PBEsol run on cubic InTiAu2 (Fm-3m) finished: B0 = 145 GPa
r2SCAN, from the optical spectrum run on tetragonal GaMn3Cr2 (P4/mmm) finished: Drude plasma energy ħω_p = 4.12 eV
r2SCAN+rVV10 with the gap of HSE06, with independent particles run on orthorhombic Bi2ZnK4 (C222_1) finished: film k at 193 nm = 1.29, optical constant n of the film at a wavelength of 193 nm = 0.73
r2SCAN run on hexagonal Al2Fe3Ge (P6_3/mmc) finished: largest atom-resolved magnetic moment = 2.31 μ_B, magnetisation μ0M = 0.00 T, abs((N_↑ − N_↓)/(N_↑ + N_↓)) at EF = 0.00 %, magnetic energy difference ΔE = E_other − EFM (lowest-energy other order) = -54 meV per magnetic atom
r2SCAN+rVV10 run on rhombohedral Sc3BiTe2 (R-3m), (01-12) facet finished: surface energy σ = 0.78 J m-2
Boltzmann equation in r2SCAN run on CaZrGeO5 (P-1) finished: relative coherence contribution to the lattice thermal conductivity at 300 K (BTE, r2SCAN) = 20.48 %, lattice thermal conductivity anisotropy ratio κ_max/κ_min at 300 K (BTE, r2SCAN) = 1.35, lowest directional κL at 300 K (r2SCAN, phonon BTE) = 2.32 W/mK, mean phonon Γ/ω at 300 K (r2SCAN BTE) = 3.52 %, lattice thermal conductivity (κxx + κyy + κzz)/3 at 300 K in r2SCAN = 2.78 W/mK
r2SCAN run on Ag2CdSiTe4 (I-42m) finished: formation energy per atom = -0.22 eV atom⁻¹
HSE06 run on BaSrSm4O8 (Pmc21) (remark: 4f levels left out) finished: calculated smallest direct band-gap energy Eg,dir = 4.74 eV, calculated Eg (with SOC) = 4.73 eV
r2SCAN run on rhombohedral GaSc3O6 (R-3) finished: a-axis lattice thermal conductivity at 300 K (r2SCAN, phonon BTE) = 13.08 W/mK, κ_lat,b (300 K, BTE, r2SCAN) = 13.08 W/mK, κL,c(300 K) from DFT (r2SCAN) + phonon BTE = 12.03 W/mK, mean free path above which phonons carry half of the heat at 300 K (Boltzmann transport, r²SCAN) = 63.3 nm, directionally averaged lattice thermal conductivity κl at 300 K for a monoisotopic composition (Peierls–Boltzmann equation, r2SCAN) = 12.76 W/mK, four-phonon scattering fraction for heat-carrying modes at 300 K from the Boltzmann transport equation with r2SCAN = 2.5 %
r2SCAN+U run on triclinic Ni7P6O24 (P-1) finished: formation energy per atom = -1.86 eV atom⁻¹
Boltzmann equation in r2SCAN, with Se's mass set to 127.6 run on orthorhombic Cu2SiSeS2 (Imm2), temperature: 300, mass of: Se, mass: 127.6 finished: r2SCAN Boltzmann-transport lattice thermal conductivity κ_lat at 300 K, averaged over x, y and z, with the mass of one element artificially changed = 5.05 W/mK, lattice thermal conductivity along the most conductive direction at 300 K (BTE, r2SCAN, atomic mass of one element changed) = 6.59 W/mK, r2SCAN BTE phonon thermal conductivity κph in the direction of poorest heat conduction at 300 K, with one element assigned a different mass = 4.02 W/mK, ratio of maximum to minimum directional lattice thermal conductivity at 300 K from the Boltzmann transport equation with r2SCAN and an altered atomic mass for one element = 1.64, mean phonon thermal conductivity of the isotopically pure crystal at 300 K from the Boltzmann transport equation in r2SCAN, with the mass of one element altered = 5.12 W/mK, average phonon linewidth-to-frequency ratio at 300 K from the r2SCAN Boltzmann transport equation with the mass of one element modified = 2.97 %
r2SCAN+rVV10 run on Na2MgSn2S6 (C2/m) finished: average volume per atom = 21.8 Å³/atom
r2SCAN run on rhombohedral Zn3RuSc2 (R-3m), (11-23) facet finished: surface energy σ = 1.55 J m-2
r2SCAN+rVV10 run on monoclinic Pt3Co8 (C2/m) finished: elastic shear modulus = 89 GPa, Young's modulus = 237 GPa
strained cells' stresses (r2SCAN) run on monoclinic SnLi2S3 (Cc) finished: longitudinal modulus M passed to AMSET = 54 GPa
HSE06 run on SrBi4Ti4O15 (Cmcm) finished: calculated Eg = 3.54 eV